DFT results

chlorinated α-Al2O3(0001), with 5.1 terminal Cl and 5.1 bridging OH per nm², recoil ejection of OH from the surface, OH launched as a whole along the outward normal, its O having 3 bonds to surface Al and lying 2.63 Å below the outermost atom, 1.37 nm² surface cell, T = 0 K
functional: DFT (r2SCAN)
remark: not checked against measurements
frozen-fragment dissociation energy for loss of neutral OH: 7.00 eV

intermediate of the gas-phase ligand exchange Ta((CH3)3CN)(N(CH3)2)3 + SiH2Cl2 → TaH((CH3)3CN)(N(CH3)2)2 + SiHCl2N(CH3)2, S = 0, old bonds retained and new bonds formed, not on the reaction path
functional: ωB97X-D3(BJ)
molar entropy at 298 K and 1 bar referenced to the isolated reactants: -207.2 J/(mol K)
length of the additional Ta-Si bond between the two reactants: 2.91 Å
Ta-Si Mayer bond order (extra bond between the reactants): 0.21
length of the additional Ta-Cl bond between the two reactants: 2.98 Å
Ta-Cl Mayer bond order (extra bond between the reactants): 0.23
Hirshfeld partial charge summed over the first reactant's atoms: 0.11 e

CTa₂ (P3̄m1), vacancy-mediated tin diffusion, substitutional on the Ta site, paired with V_Ta
functional: RPBE on r²SCAN geometries
remark: not checked against measurements; activation energies built on it missed their lab check
migration barrier within the (001) plane: 4.33 eV
upper bound on the migration barrier for three-dimensional diffusion: 6.28 eV
peak energy of the highest impurity–vacancy exchange step, measured from the most strongly bound impurity–vacancy pair: 4.33 eV

aqueous cleavage of the Ti-N bond of Ti(OOH)(OH)2-NHTi(OH)3 (a cluster model of titanium nitride in peroxide) by HF with H3O⁺, explicit solvation by 3 extra waters, 1 molar etchant in preassociated form, bond from metal to entering group formed first
functional: r²SCAN-D4/SMD//B3LYP-D4
remark: this method missed its lab check; the metal has fewer neighbors than in many solids, so may react far more easily than its film; the metal may hold too few waters; ωB97M-V's barriers on metals are below measured ones; forms with a further bridge, which can be much lower, were left out
ΔG‡(25 °C, largest rise from reactants or any earlier minimum): 33.4 kJ/mol
log10(k_Eyring/s⁻¹) per bond at 25 °C with 1 mol/L pre-associated etchant: 6.9

CdTe (F4̄3m), sheared along [11̄0] on (110), cell otherwise free to relax
functional: DFT (r2SCAN)
remark: past the first instability in r2SCAN
min. Cd-Te distance at max. stress (neighbors defined at zero strain): 2.91 Å
maximum Cd–Te bond length at peak stress (bonds as defined in the unstrained crystal): 2.95 Å

CdTe (F-43m) at a substitutional Cu doping level of 9.0×10²⁰ cm⁻³ (Cd-site dopant fraction x = 6.25%), periodic doping, neutral charge state, lattice vectors held at pristine r2SCAN+rVV10 values, SOC off
functional: TASK on r²SCAN geometries
remark: not checked against measurements
mean energy of the lowest minority-spin Cu d level in the valence band (above the valence band edge): -1.27 eV
bottom of the lowest minority-spin Cu d level in the valence band (above the valence band edge): -1.71 eV
top of the lowest minority-spin Cu d level in the valence band (above the valence band edge): -0.830 eV
filling of the lowest minority-spin Cu d level in the valence band: 100 %
share on Cu of the lowest minority-spin Cu d level in the valence band: 33 %

W on an Al site at the Al-terminated θ-CuAl₂(001)/Ta-terminated WC-type TaN(0001) coincidence interface, solute coverage 1 atom per 1.08 nm², 3:15 coincidence cell, 15° rotation, TaN strained 0.1% and -3.7%
functional: DFT-PBEsol
remark: not checked against measurements; an idealized interface, with no sites tried inside the TaN
min E_seg vs. substitutional solute in bulk CuAl₂ (E_seg < 0: segregation favored): -0.85 eV

O vacancy with 2 N in place of 2 O beside it near the interface of amorphous HfO₂ on amorphous In₂O₃, d_int = 2.0 Å (in a-HfO₂, from interface #1)
functional: hybrid DFT (HSE06)
remark: one site in one model; shallow levels aren't counted; the defect moves or rebonds away from this site; a nearby site is lower; a lower state of another sort isn't counted; a more oxidized form may be more stable
most stable defect charge state with the Fermi energy at the amorphous In₂O₃ valence-band edge: 6 e

an extra Cl atom in amorphous W2C, in one cell, at the highest saddle of the easiest endless path, with nearby atoms W 2.38, W 2.39, W 2.41, W 2.43, C 2.55, C 2.55, C 2.60, W 2.82 Å away, without zero-point energy
functional: PBEsol on rescaled r²SCAN geometries
remark: not checked against measurements; for H in metallic glasses such barriers are mostly above the measured ones; a learned potential made the glass
overall activation barrier per atom for permeation from Cl₂ in the gas phase: 4.89 eV

macedonite (O₃PbTi), point defect Mn_Ti, optimal growth conditions for doping, Mn at -2.02 eV and Ti at -5.74 eV on a chemical-potential scale where the pure elements are 0
functional: r²SCAN with HSE06 band edges
remark: not checked against measurements
E_form at the VBM (q = 0): 0.80 eV
E_form at the VBM (q = -1): 2.22 eV
E_form at the VBM (q = -2): 4.01 eV
formation energy (E_F = E_g/2): 0.70 eV

shorted capacitor of wurtzite Al0.67Sc0.33N (0001) on Pt(111) and under Ti(0001), 8 cation planes thick, ordered alloy with zigzag chains of the rarer cation, fcc Pt and hcp Ti strained to fit the film, single domain
functional: LDA on r²SCAN+rVV10 geometries
remark: not checked against measurements; an electrode reconstructed; an interface reacted; such voltages were far off in lab checks, mostly with the wrong sign
(φ_n^top − φ_n^bottom)/e at zero displacement field: -0.83 V

HfO2 (Pca21), F on O's site next to La on Hf's site, charge +1, spin 1/2, on the O site with 3 Hf at a mean 2.10 Å, about C1 symmetry, nucleus: O with 3 Hf at 2.03 to 2.14 Å, 4.54 Å from the atom with the most spin
functional: PBEsol on HSE06 geometries
remark: a lower, rearranged state exists; the electron may be partly the host's own
isotropic hyperfine interaction with the oxygen-17 nucleus: -2.03 MHz
¹⁷O anisotropic HFCC A_aniso (A∥ = A_iso + 2A_aniso): -5.79 MHz
oxygen-17 quadrupole coupling constant (QCC): 1.11 MHz
Voronoi spin population of the atom: 0.036 electrons

reactant complex of the gas-phase reaction HfCp2Cl2 + Si(NH2)4 → Hf(NH2)Cp2Cl + SiCl(NH2)3, singlet; second reactant: a molecular model of an amino group; surface modeled: silicon nitride
functional: r²SCAN-D4//ωB97X-D3(BJ)
remark: not checked against measurements
ΔH_298 with respect to the isolated reactants: -21.2 kJ/mol

AlCo (Pm3̄m), stretched along [100], otherwise unconstrained
functional: DFT-PBEsol
true tensile stress at 1% strain: 1.98 GPa
true tensile stress at 2.5% strain: 4.45 GPa
true tensile stress at 5% strain: 7.74 GPa
true tensile stress at 7.5% strain: 10.6 GPa
true tensile stress at 10% strain: 13.0 GPa
true tensile stress at 12.5% strain: 14.5 GPa

Ge3N4 (P63/m), β-Si3N4-type structure, in tension along [0001], other stresses relaxed
functional: DFT (r2SCAN)
volume change at 1% tensile strain: 0.6 %
volume change at 2.5% tensile strain: 1.5 %
volume change at 5% tensile strain: 3.0 %
volume change at 7.5% tensile strain: 4.3 %
volume change at 10% tensile strain: 5.5 %
volume change at 12.5% tensile strain: 6.8 %

clean (110) facet of rutile SnO₂, band of the skeletal bend at Sn bonded to six O (mixed with the Hf-O stretch of O bonded to Hf and three Sn; skeletal bend at Hf bonded to three Cl and three O; one mode per cell) at the reacting site after the step HfCl4 → HfCl3* + Cl*, lateral cell size 1.3 nm²
functional: r²SCAN+rVV10
remark: such values missed their lab check in r2SCAN+rVV10; the product may have lower forms; less sure, as it couples to atoms that were held
band position (harmonic approximation): 370 cm⁻¹

a-Ga-Zn-O (cation ratio Ga:Zn = 1:5), Ga atom (bonded to 4 O; 3.63 Å from the defect) at an O vacancy (charge +2; the missing O was bonded to 2 Ga and 1 Zn; nearest metals Ga at 2.1 Å, Zn at 2.6 Å, Zn at 3.0 Å, Ga at 3.3 Å and Zn at 3.4 Å)
functional: HSE06 on r²SCAN geometries
remark: such values missed their lab check; a learned potential made the glass
NQCC C_Q for Ga-71: -15.4 MHz

3C-SiC (F-43m), Fe on Si's site, 3C polytype, charge +2, spin 1, about Td symmetry, nucleus: C with 1 Fe at 1.91 Å and 3 Si at 1.92 Å, 1.91 Å from the atom with the most spin, mean of 4 alike
functional: PBEsol on HSE06 geometries
remark: may be spin-contaminated
¹³C isotropic hyperfine parameter a_iso: -6.91 MHz
anisotropic ¹³C HFC A_aniso (A∥ = A_iso + 2A_aniso): -2.20 MHz
Voronoi spin population of the atom: -0.003 electrons

clean Cu(100), Si atom (in H8NSi3; bonded to 3 H and N, and to Cu of the surface) of reacted trisilylamine (split into H8NSi3 (on Cu) and H (on Cu)), coverage = 0.99/nm2
functional: PBEsol ΔSCF on r²SCAN+rVV10 geometries
remark: not checked against measurements; other products may be lower
Si 2p3/2 CLS (reference: Si bonded to 3 H and N in SiH₃(NSi₂H₆) gas, WF of the adsorbate-free surface added): -1.46 eV

Ir(100) surface carrying 27.2 adsorbed oxygen atoms per nm², with no termination before adsorption, reaction H2O(g) → O(surface) + H2(g), lateral cell area of 1.18 nm²
functional: rev-vdW-DF2//r²SCAN+rVV10
remark: r2SCAN+rVV10 missed its lab check; a rebuilt layer, which a real surface needn't reach
avg. reaction energy, zero to current coverage: 1.09 eV

clean GaN(101̄0) slab, band of the rock of CH3 bonded to N (mixed with the antisymmetric deformation of CH3 bonded to N; the highest in wavenumber of 3 such; 4 modes per cell) at the reacting site after the step Hf(NMe2)4 → Hf(NMe2)3* + NMe2*, lateral cell size 1.0 nm²
functional: r²SCAN+rVV10
remark: the product may have lower forms
proportion of the band due to the named motion: 72 %

reaction H₂O* + Br* → HBr* + OH* on Mo(321) precovered with 6.3 Br per nm², simulation cell of 1.11 nm² in the surface plane
functional: RPBE//rev-vdW-DF2
remark: the saddle has no imaginary mode on a rigid slab; the saddle is mainly another motion than the bond's breaking
E_act vs. separately adsorbed reactants: 0.81 eV
reverse reaction barrier with respect to separately adsorbed products: 0.47 eV

hexagonal La2O3 (P-3m1), Fe on La's site, charge +2, spin 7/2, about Cs symmetry, nucleus: O with 1 Fe at 1.91 Å and 3 La at 2.48 to 2.62 Å, 1.91 Å from the atom with the most spin, mean of 2 alike
functional: PBEsol on HSE06 geometries
remark: not a gapped ground state in this method
isotropic hyperfine interaction with the oxygen-17 nucleus: -5.51 MHz
¹⁷O anisotropic HFCC A_aniso (A∥ = A_iso + 2A_aniso): -0.83 MHz
oxygen-17 quadrupole coupling constant (QCC): -1.76 MHz
Voronoi spin population of the atom: 0.248 electrons

extra C atom at an interstitial site near the amorphous Al₂O₃/amorphous InGaZn₄O₇ interface, 1.3 Å into the amorphous Al2O3 from interface 2, bonded to 2 O + 1 Zn at charge +2, bonded to 1 Al + 1 In + 2 O at charge 0
functional: TASK
remark: one site in one model; includes a wider rearrangement of the stack; not converged with the cell's size; its depth differs with its charge; the same calculation in HSE06 missed its lab check
(+2/0) charge transition level above the a-InGaZn₄O₇ VBM: 2.22 eV